DFT results

Q: What does GGA-PBEsol give for Al$_{4}$P$_{3}$As [Amm2, no. 38] (uniaxial [010] strain of +2.4%) (remark: doubtful)?
A: The m$_{e}$* is 0.32 m0.

Q: What does GGA-PBE give for a 2D sheet of VSeTe (remark: doubtful)?
A: The workfunction is 5.21 eV.

Task: estimate the PBE+D3(BJ) result for Bi$_{2}$Sc$_{2}$Te$_{3}$ [R-3m, no. 166].
Answer: V/N 29.3 Å^3/atom

Q: What does GGA-PBE give for ZrTiSi4 [Pmmn] (+3% biaxial strain in the (010) plane, other dimensions held)?
A: The electronic DOS in a window of about ±0.4 eV centered on the Fermi energy is 0.302 states/eV per atom, the strain energy is 23.34 meV atom⁻¹ and the average in-plane stress (σ$_{xx}$ + σ$_{yy}$)/2 (tensile > 0) is 7.465 GPa.

Q: What does PBE+U give for V$_{2}$CuO$_{4}$ [P-1, no. 2]?
A: The V/N is 11.1 Å^3/atom.

Task: estimate the r²SCAN result for GeSi$_{7}$ [Amm2, no. 38] (uniaxial [001] strain of +0.5%).
Answer: calculated E$_{gap}$ 0.67 eV

Task: estimate the LDA result for RhCo3Ni4Al8 [P4/mmm].
Answer: V/N 11.4 Å^3/atom

Task: estimate the GFN1-xTB (tight binding) result for Ge$_{7}$Si [Pmm2, no. 25] ((100)-plane biaxial strain: -3%) (remark: without LO-TO splitting).
Answer: maximum zone-center phonon frequency (no LO-TO splitting) 333 1/cm

Q: What does GGA-PBE give for tetragonal TiPbO$_{3}$ [P4mm, no. 99]?
A: The average electronic part of the relative permittivity is 7.019, the isotropically averaged refractive index n(λ → ∞) is 2.649 and the birefringence Δn (n$_{e}$ − n$_{o}$) is -0.107.
As measured, it has an electronic permittivity of 6.25 and a refractive index of 2.668 (ceramic, at 633 nm).

Task: estimate the PBE0+D3(BJ) result for CdSnO$_{2}$ [P4mm, no. 99].
Answer: calculated E$_{gap}$ 1.81 eV

Task: estimate the MACE-MPA-0 (machine-learned potential) result for SiWO$_{5}$ [Pm, no. 6] ((001)-plane biaxial strain: +1.5%).
Answer: strain energy 1.533 meV atom⁻¹ and average in-plane stress (σ$_{xx}$ + σ$_{yy}$)/2 (tensile > 0) 1.107 GPa

Q: What does PBE+D3(BJ) give for Al2SeS [R3m] (remark: without LO-TO splitting)?
A: The maximum zone-center phonon frequency (no LO-TO splitting) is 477 1/cm.